Calculated properties

Compound, Symmetry, System, Functional, Remark, Result
the reaction Cu(acac)2* → Cu(acac)* + acac* on Al/Cu-terminated η2-CuAl(001) (axes b < c < a), -, acac: acetylacetonate, r²SCAN+rVV10//rev-vdW-DF2, this method puts whole depositions too far uphill, energy of reaction with all species adsorbed separately -0.99 eV
Lu-doped polar orthorhombic HfO₂ (Pca2₁) with Lu on 6.25% of cation sites and charge-compensating vacancies on 1.56% of O sites, -, "0% biaxially strained (001) film, disorder represented by a single Hf₃₀Lu₂O₆₃ SQS, concerted polarization flip via Pbcm as the oxygens pass between cations from one side of their plane to the other", r²SCAN+rVV10, -, anion switching displacement relative to the cations (mean) 0.700 Å; effective charge per anion over the polarization reversal path -2.03 e
amorphous InZnO_x (In/Zn = 5/1), -, "O atom (bonded to 3 In; to 4 In without the defect; 3.26 Å from the defect) at an O vacancy with one H 3.7 Å away (charge -1; as H on metal; the missing O was bonded to 3 In; the metals nearest to the vacant site are In at 1.9 Å, In at 2.0 Å, In at 2.4 Å, In at 2.7 Å and Zn at 4.0 Å)", r2SCAN meta-GGA, "not checked against measurements; a learned potential made the glass; the structure isn't a minimum in HSE06; it may ionize in a larger cell; metals trap two of the electrons, and in HSE06 such forms are almost never as stable as charge +1; without the cell's charged background, about 0.2 eV higher per unit of positive charge; with the core hole its sign may differ", "ΔE_B(O 1s, initial state) with respect to the pristine-film O average -0.45 eV; O 1s BE shift (initial state only, same atom, defective minus pristine) -0.46 eV"
B on Si's site near the interface of pseudomorphic Si0.75Ge0.25 on Si(001), -, at a depth of 0.7 Å in the Si₀.₇₅Ge₀.₂₅ from interface 1, HISS, one site in one model; shallow levels aren't counted, charge state stable throughout the band gap of Si₀.₇₅Ge₀.₂₅ -1 e
4H-SiC, "P6₃mc, #186", "defect pair of boron on the silicon site and oxygen on the carbon site, 4H polytype, charge 0, Cs symmetry, atom: the defect's O, with 3 Si as neighbours", r2SCAN meta-GGA, -, largest eigenvalue of the on-site force-constant matrix (all other atoms held fixed) 14.7 eV/Å²; self-force constant along the middle principal axis with the rest of the lattice frozen 14.0 eV/Å²; on-site force constant along the softest direction (all other atoms fixed) 8.88 eV/Å²
pristine GaP(110), -, "etch step *GaCl2 + Cl2(g) → *GaCl2-Cl + Cl (on 1 P), where Cl is shared with Ga (Cl2 splitting its Cl-Cl bond; once the site has reacted with 2 Cl2), 1.25 nm² surface cell", r²SCAN+rVV10, -, ZPE(product) − ZPE(separated reactants) 0.02 eV
hexagonal GaN, -, "defect pair of iron on the gallium site and lithium on the gallium site, charge -1, spin 3, about Cs symmetry, nucleus: Ga with 4 N at 1.93 to 1.95 Å, 3.19 Å from the atom with the most spin, mean of 2 alike", HSE06 hybrid DFT, a state with opposed spins is lower; not HSE06's ground state; the isotropic part lacks core polarization, principal value of A(⁶⁹Ga) closest to zero -9.82 MHz; intermediate-magnitude principal value of the ⁶⁹Ga hyperfine tensor -11.4 MHz; principal value of A(⁶⁹Ga) with the greatest magnitude -12.2 MHz
solid Cd2(C12H28NP2Se2)2(Me)2 (C12H28NP2Se2 has SMILES CC(C)P(=[Se])(N=P([Se-])(C(C)C)C(C)C)C(C)C), -, "molecular crystal, space group P-1, 1 formula unit per primitive cell", r²SCAN-D4//rev-vdW-DF2, "the same calculation in rev-vdW-DF2 missed its lab check on differences between like compounds; melting and decomposition are ignored; this method overstates metal-organics' vapor pressures, on average over tenfold", log10 of the vapor pressure in Pa at 25 °C -5.6; log10 of the vapor pressure in Pa at 150 °C 1.3; log10 of the vapor pressure in Pa at 200 °C 3.1; log10 of the vapor pressure in Pa at 250 °C 4.5; temperature at which the vapour pressure of the solid reaches 1 Torr 444 K
"NH₂NH* on I-precovered Mo(321), 6.3 I nm⁻²", -, surface cell area 1.11 nm², rev-vdW-DF2, -, "net QTAIM charge on the adsorbate -0.49 e; work function change upon adsorption, ΔΦ -0.12 eV; highest harmonic vibrational frequency of the adsorbate 3289 1/cm"
bare β-Ga2O3(010), -, "etch step SF4(g) → F (on 2 Ga) + SF3 (on 1 O) (SF4 breaking its S-F bond), 1.37 nm² cell", HSE06-D3(BJ)//r²SCAN+rVV10, "not checked against measurements; the surface is metastable, as it has a lower form", energy change on forming the product from the separated reactants -2.13 eV
amorphous GaZnO_x (Ga/Zn = 5/1), -, "O atom (bonded to 3 Ga; 3.07 Å from the defect) at an O vacancy (charge 0; the missing O was bonded to 2 Ga and 1 Zn; nearest metals Ga at 1.6 Å, Ga at 1.7 Å, Zn at 2.6 Å, Ga at 3.0 Å and Ga at 3.3 Å)", r2SCAN meta-GGA, not checked against measurements; a learned potential made the glass; with the core hole its sign may differ, "ΔE_B(O 1s, initial state) with respect to the pristine-film O average -0.35 eV; O 1s BE shift (initial state only, same atom, defective minus pristine) -0.26 eV"
the reaction CCHCHCHCC* → CCHCHCHC* + C* on Pt(111), -, -, r²SCAN+rVV10//rev-vdW-DF2, the same calculation in rev-vdW-DF2 missed its lab check, transition-state energy relative to the adsorbed reactant 1.15 eV